## stack of MoS2, WS2 and WS2 (bottom to top) in AbA CaC BcB stacking, stacking listed bottom to top, anions in uppercase, layers strained to a common in-plane lattice constant
DFT-LDA results
remark: not checked against measurements; the LDA lacks long-range dispersion
interlayer binding energy (per interface): 12.27 meV/Å²

## 5-layer stack of BN in Ab Bc Ab Bc Cb stacking, stacking listed bottom to top, anions in uppercase
r2SCAN+rVV10 results
remark: not checked against measurements
interlayer binding energy (per interface): 21.48 meV/Å²
electrostatic potential step (vacuum above minus below): 120.1 mV
out-of-plane 2D polarization (positive upward): 1.063 pC/m

## an antiparallel bilayer of ZrSe2 sliding from AbC AcB to AbC BaC stacking, at +2% biaxial strain, sites lettered from the bottom, anions in capitals
rev-vdW-DF2 results
remark: not checked against measurements; sensitive to the choice of valence shells
interlayer binding energy: 18.03 meV/Å²
sliding barrier: 13.62 meV per unit cell
sliding barrier per area: 1.064 meV/Å²
peak interlayer shear stress: 242 MPa

## parallel bilayer WS2 on the sliding pathway with initial state AbA BcB and final state AbA CaC, under +1% biaxial strain, stacking listed bottom to top, anions in uppercase
optB86b-vdW results
remark: not checked against measurements; sensitive to the choice of valence shells
interlayer binding energy: 24.60 meV/Å²
sliding barrier: 15.16 meV per unit cell
sliding barrier per area: 1.709 meV/Å²
peak interlayer shear stress: 469 MPa

## 1L-MoS2 on polar 1L-CuBiP2S6, 2×2 MoS2 on the Cu-free side of a 1×1 polar layer, the latter strained to match with its dipole pointing away from the interface
r2SCAN+rVV10 results
remark: not checked against measurements
interlayer binding energy: 15.85 meV/Å²
interlayer spacing between the facing atomic planes: 3.300 Å
electrostatic potential step (vacuum above minus below): -0.335 V
electron transfer from the polar layer to MoS2: 1.78 ×10¹² cm⁻²

## monolayer PtSe2 on a polar monolayer of α-In2Se3-type Ga2S3, 1×1 on 1×1 cells, the polar layer strained to fit, the polar layer's dipole away from PtSe2, which lies on its sixfold side
rev-vdW-DF2 results
remark: not checked against measurements
interlayer binding energy: 19.87 meV/Å²
interlayer spacing between the facing atomic planes: 2.780 Å
electrostatic potential step (vacuum above minus below): -1.245 V

## bilayer of WSSe (S-W-Se from the bottom) on WSe2 sliding from AbA BcB to AbA CaC stacking, stacking listed bottom to top, anions in uppercase, layers strained to a common in-plane lattice constant
r2SCAN+rVV10 results
remark: not checked against measurements
interlayer binding energy (in AbA BcB stacking): 21.82 meV/Å²
sliding barrier (out of AbA BcB stacking): 17.76 meV per unit cell
sliding barrier per area (out of AbA BcB stacking): 1.920 meV/Å²
sliding barrier (out of AbA CaC stacking): 12.12 meV per unit cell
peak interlayer shear stress (out of AbA BcB stacking): 493 MPa

## single MoS2 sheet on a polar monolayer Ga2S3 substrate of the α-In2Se3 structure type, 2×2 top layer, 30° interlayer rotation, √3×√3 polar bottom layer strained to fit, its intrinsic dipole pointing away from MoS2 above its sixfold side
r2SCAN+rVV10 results
remark: not checked against measurements
interlayer binding energy: 15.32 meV/Å²
interlayer spacing between the facing atomic planes: 3.390 Å
electrostatic potential step (vacuum above minus below): -1.562 V
electron transfer from the polar layer to MoS2: 0.65 ×10¹² cm⁻²

## SnS2 bilayer with antiparallel layers shifting laterally from AbC AcB to AbC BaC stacking order, under +4% biaxial strain, stacking listed bottom to top, anions in uppercase
DFT-LDA results
remark: not checked against measurements; the LDA lacks long-range dispersion
interlayer binding energy: 12.24 meV/Å²

## 3-layer-thick WSe2 film with an AbA–CaC–AcA stacking pattern, stacking listed bottom to top, anions in uppercase
DFT-LDA results
remark: not checked against measurements; the LDA lacks long-range dispersion
interlayer binding energy (per interface): 12.98 meV/Å²

## AbA/BcB/CaC/AcA-stacked 4-layer MoS2, stacking listed bottom to top, anions in uppercase
DFT-LDA results
remark: not checked against measurements; the LDA lacks long-range dispersion
interlayer binding energy (per interface): 12.74 meV/Å²

## a bilayer of H-MoSTe (S-Mo-Te from the bottom) on WSe2 sliding from AbA BcB to AbA CaC stacking, sites lettered from the bottom, anions in capitals, strained to a common lattice
r2SCAN+rVV10 results
remark: not checked against measurements
interlayer binding energy (in AbA BcB stacking): 22.34 meV/Å²
sliding barrier (out of AbA BcB stacking): 20.49 meV per unit cell
sliding barrier per area (out of AbA BcB stacking): 2.140 meV/Å²
sliding barrier (out of AbA CaC stacking): 12.71 meV per unit cell
peak interlayer shear stress (out of AbA BcB stacking): 533 MPa

## monolayer PtSe2 on monolayer HfS2 (parallel, AbC AbC → AbC BcA sliding), stacking listed bottom to top, anions in uppercase, layers strained to a common in-plane lattice constant
optB86b-vdW results
remark: not checked against measurements; sensitive to the choice of valence shells
interlayer binding energy (in AbC AbC stacking): 21.89 meV/Å²
sliding barrier (out of AbC AbC stacking): 25.28 meV per unit cell
sliding barrier per area (out of AbC AbC stacking): 2.180 meV/Å²
sliding barrier (out of AbC BcA stacking): 8.23 meV per unit cell
peak interlayer shear stress (out of AbC AbC stacking): 467 MPa

## parallel bilayer MoSe2 on the sliding pathway with initial state AbA BcB and final state AbA CaC, under +1% biaxial strain, stacking listed bottom to top, anions in uppercase
optB86b-vdW results
remark: not checked against measurements; sensitive to the choice of valence shells
interlayer binding energy: 24.76 meV/Å²
sliding barrier: 17.61 meV per unit cell
sliding barrier per area: 1.841 meV/Å²
peak interlayer shear stress: 485 MPa

## PtSe2 bilayer with antiparallel layers shifting laterally from AbC AcB to AbC BaC stacking order, under +2% biaxial strain, stacking listed bottom to top, anions in uppercase
optB86b-vdW results
remark: not checked against measurements; sensitive to the choice of valence shells
interlayer binding energy: 25.48 meV/Å²
sliding barrier: 33.12 meV per unit cell
sliding barrier per area: 2.671 meV/Å²
peak interlayer shear stress: 618 MPa

## bilayer of α-In2Se3-type In2S3 (fourfold side up) on α-In2Se3-type In2S3 (fourfold side down) sliding from AbBcA BcAaB to AbBcA CaBbC stacking, stacking listed bottom to top, anions in uppercase
DFT-LDA results
remark: not checked against measurements; the LDA lacks long-range dispersion
interlayer binding energy (in AbBcA BcAaB stacking): 10.39 meV/Å²

## 4-layer stack of H-MoTe2 in AbA BcB CbC AcA stacking, stacking listed bottom to top, anions in uppercase
r2SCAN+rVV10 results
remark: not checked against measurements
interlayer binding energy (per interface): 21.96 meV/Å²
electrostatic potential step (vacuum above minus below): 0.0 mV
out-of-plane 2D polarization (positive upward): 0.000 pC/m

## 3-layer stack of GaS in AbbA BccB AbbA stacking, stacking listed bottom to top, anions in uppercase
r2SCAN+rVV10 results
remark: not checked against measurements
interlayer binding energy (per interface): 15.46 meV/Å²
electrostatic potential step (vacuum above minus below): 0.0 mV
out-of-plane 2D polarization (positive upward): 0.000 pC/m

## a bilayer of α-In2Se3 (fourfold side down) on α-In2Se3 (fourfold side up) sliding from AcBbA BcCaB to AcBbA CaAbC stacking, at -4% biaxial strain, sites lettered from the bottom, anions in capitals
DFT-LDA results
remark: not checked against measurements; a layer's own planes slip at some shifts, so it may keep its form only by symmetry; the LDA lacks long-range dispersion
interlayer binding energy: 9.72 meV/Å²

## GaSe-like AlS monolayer supported by a monolayer of polar α-phase In2Se3, 2×2 on √3×√3 cells, rotated by 30°, the polar layer strained to fit, the polar layer's dipole towards GaSe-type AlS, which lies on its fourfold side
rev-vdW-DF2 results
remark: not checked against measurements
interlayer binding energy: 12.81 meV/Å²
interlayer spacing between the facing atomic planes: 3.400 Å
electrostatic potential step (vacuum above minus below): 1.193 V

## monolayer PtSe2 on monolayer ZrS2 (parallel, AbC AbC → AbC BcA sliding), stacking listed bottom to top, anions in uppercase, layers strained to a common in-plane lattice constant
optB86b-vdW results
remark: not checked against measurements; sensitive to the choice of valence shells
interlayer binding energy (in AbC AbC stacking): 22.84 meV/Å²
sliding barrier (out of AbC AbC stacking): 31.28 meV per unit cell
sliding barrier per area (out of AbC AbC stacking): 2.664 meV/Å²
sliding barrier (out of AbC BcA stacking): 6.85 meV per unit cell
peak interlayer shear stress (out of AbC AbC stacking): 546 MPa

## 3-layer stack of GaSe in AbbA CaaC AbbA stacking, stacking listed bottom to top, anions in uppercase
r2SCAN+rVV10 results
remark: not checked against measurements
interlayer binding energy (per interface): 14.96 meV/Å²
electrostatic potential step (vacuum above minus below): 0.0 mV
out-of-plane 2D polarization (positive upward): 0.000 pC/m

## antiparallel bilayer of boron phosphide on WS2 sliding from AbA Ba to AbA Cb stacking, stacking listed bottom to top, anions in uppercase, layers strained to a common in-plane lattice constant
DFT-LDA results
remark: not checked against measurements; the LDA lacks long-range dispersion
interlayer binding energy (in AbA Cb stacking): 13.19 meV/Å²

## parallel bilayer of PtS2 sliding from AbC AbC to AbC BcA stacking, stacking listed bottom to top, anions in uppercase
optB86b-vdW results
remark: not checked against measurements; sensitive to the choice of valence shells
interlayer binding energy (in AbC AbC stacking): 25.23 meV/Å²
sliding barrier (out of AbC AbC stacking): 52.25 meV per unit cell
sliding barrier per area (out of AbC AbC stacking): 4.804 meV/Å²
sliding barrier (out of AbC BcA stacking): 7.98 meV per unit cell
peak interlayer shear stress (out of AbC AbC stacking): 1129 MPa